Computed values

LaYSbN$_2$ (I4mm); r2SCAN; ρ$_0$ × λ (∥ c): 40.04 10⁻¹⁶ Ω m²
SrCu$_2$Cd (R$\bar{3}$m); r2SCAN (remark: doubtful); ρ$_0$ × λ (∥ c): 24.72 10⁻¹⁶ Ω m²
HfZr$_3$Cu$_2$ (P4mm); r2SCAN; ρ$_0$ × λ (∥ c): 30.67 10⁻¹⁶ Ω m²
NbAsP (P4/nmm), using the HfAsP cell parameters; r2SCAN; ρ$_0$ × λ (∥ c): 31.16 10⁻¹⁶ Ω m²
Ti$_3$Mo$_2$ (I4/mmm); r2SCAN; ρ$_0$ × λ (∥ c): 8.247 10⁻¹⁶ Ω m²
Mg2Cu (P63/mmc); PBEsol; ρ$_0$ × λ (∥ c): 10.59 10⁻¹⁶ Ω m²
La$_3$SeS$_2$ (P$\bar{3}$m1), using the Y$_3$SeS$_2$ cell parameters; PBEsol; ρ$_0$ × λ (∥ c): 11.95 10⁻¹⁶ Ω m²
pentacopper silicide (P$\bar{6}$2m); r2SCAN; ρ$_0$ × λ (∥ c): 7.345 10⁻¹⁶ Ω m²
ScCo3B2 (P6/mmm); PBEsol; ρ$_0$ × λ (∥ c): 4.540 10⁻¹⁶ Ω m²
La$_3$Sb$_2$S (P$\bar{3}$m1); r2SCAN; ρ$_0$ × λ (∥ c): 50.75 10⁻¹⁶ Ω m²
SrMo$_2$Si$_2$C (P4/mmm); r2SCAN; ρ$_0$ × λ (∥ c): 45.52 10⁻¹⁶ Ω m²
TaZn5 (P-62m), on the lattice of TaAu5; r2SCAN; ρ$_0$ × λ (∥ c): 7.003 10⁻¹⁶ Ω m²